DFT results

Nb4Si3W [I4/mcm], (102) surface plane / r²SCAN / WF 4.19 eV
α-molybdenum disilicide [I4/mmm], (101) surface plane / r2SCAN+rVV10 / WF 5.13 eV; vs expt.: MoSi2 (I4/mmm): work function 4.73 eV
AgMgPd2 [I4/mmm], (116) surface plane / r²SCAN / WF 4.30 eV
Nd2MgNi2 [P4/mbm], (310) surface, no spin / r²SCAN / WF 3.20 eV
NbCoRu [P63/mmc], (10-10) surface / r²SCAN / WF 3.92 eV
GeHfTe [P4/nmm], (001) surface plane / r²SCAN / WF 4.67 eV
Heusler Ga2LiRh, (111) surface plane / r²SCAN / WF 3.56 eV
B2La3N4 [Immm], (121) surface plane / r2SCAN+rVV10 / WF 1.77 eV